DFT results

B1 MgO, B–H defect pair (B_Mg–H_i), charge +1, spin 1/2, about Cs symmetry, nucleus: Mg with 6 O at 2.07 to 2.12 Å, 4.69 Å from the atom with the most spin by HSE06 (remark: this charge is never the stable one; the isotropic part lacks core polarization) → ²⁵Mg Fermi contact term a_iso -6.39 MHz, ²⁵Mg axial hyperfine parameter b (A∥ = a + 2b) -0.61 MHz